formula	space group	system	functional	remark	result
trigonal Mo2VSnS8	P3m1, no. 156	neutral Mo vacancy (site 2 of 2), supercell of 36 atoms	HSE06	-	electronic density of states near the Fermi level (within about 0.4 eV) 0.092 states/eV per atom; spin polarization around the Fermi energy 16.42 %; total magnetization of the cell 3.068 Bohr magnetons; maximum site-projected spin moment 1.157 Bohr magnetons
hexagonal La5Sb3Br	P6_3/mcm, no. 193	neutral Sb vacancy, supercell of 36 atoms	optB88-vdW	-	electronic density of states near the Fermi level (within about 0.4 eV) 0.798 states/eV per atom
(101) tetragonal BaIn2Te4 surface	P4/nbm, no. 125	13.6 Å thin film	r2SCAN+D3(BJ)-ATM	-	surface energy 0.51 J/m^2
(110) monoclinic Co2Hf3Si4 surface	C2/m, no. 12	7.1 Å thin film	PBEsol	-	electronic density of states near the Fermi level (within about 0.2 eV) 0.665 states/eV per atom
Ti2SiAsTe2	-	neutral antisite As on the Ti sublattice in a sheet, 24-atom cell, chemical potentials of the pure elements	LDA	doubtful: it includes the strain energy of another functional's geometry	formation enthalpy 3.47 eV
MgCd4S5	I-4m2	(100) surface, 6.2 Å film	HSE06	-	calculated minimum vertical band gap 2.842 eV
ZrCoNiSn	F-43m	Ir substituting for Co, 1 in 8	optB88-vdW	doubtful: it includes the strain energy of another functional's geometry	ΔE_sub -0.44 eV
triclinic Mo3FeS4	P-1, no. 2	-	PBEsol	-	formation energy from the elements -0.65 eV atom⁻¹